DFT results

CaY2CrO6 in R-3 (at 12 GPa) was studied in LAK, where its magnetic moment equals 0.2 μB per atom.
Within HSE06@PBE, the barium lanthanum ruthenium oxide Ba2LaRuO6 in P-1 (+2% uniaxial deformation along [100], cell otherwise fixed) is found to have a magnetic moment of 0.3 μB per atom.
When BiFeO3 (perovskite) is measured, the saturation moment per atom is 0.01 μB (in a saturating field, 5 K, weak ferromagnetism of canted antiferromagnet, epitaxial film, SQUID magnetometry). tetragonal bismuth iron oxide was studied in rev-vdW-DF2, where its magnetic moment equals 0.0 μB per atom.
Within PBE+U, Na2WMn3O8 in C2/c is found to have a magnetic moment of 0.9 μB per atom.
Within GGA-PBE, the Co-Ag-Cu-Al compound CoAgCuAl in I-4m2 is found to have a magnetic moment of 0.0 μB per atom.
When unstrained Fe0.25Ni0.75 (Pm-3m) is measured, the saturation moment per atom is 1.22 μB (single crystal, 300 K, atomically ordered, volume magnetization). L12 Ni3Fe in Pm-3m (-3% (001) biaxial strain) was studied in GGA-PBE, where its magnetic moment equals 1.2 μB per atom.
Within GGA-PBEsol, the lithium titanium molybdenum oxide Li2TiMoO4 in P-6m2 (remark: doubtful) is found to have a magnetic moment of 0.1 μB per atom.
Within PBE+U, Fe2NiAs2O8 in P2_1/c is found to have a magnetic moment of 0.0 μB per atom.
In the lab, Fe (Im-3m) shows a saturation moment per atom of 2.22 μB (ground state). Within GGA-PBE, bcc Fe in Im-3m is found to have a magnetic moment of 2.2 μB per atom.
Within GGA-PBEsol, the Ir-Co-Ni compound Ir2Co5Ni in C2/m (+0.8% uniaxial strain parallel to [100]) is found to have a magnetic moment of 1.1 μB per atom.
Within WC, the magnesium manganese selenide MgMn2Se4 in Fd-3m (ferromagnetic configuration) is found to have a magnetic moment of 0.6 μB per atom.
Mn2Ge2Se3Te in Pm was studied in rev-vdW-DF2, where its magnetic moment equals 1.2 μB per atom.